MACE-MPA-0 (machine-learned potential) gives Nb2W2GeSi7 (space group P4mm, tetragonal) a bulk modulus B of 225 GPa.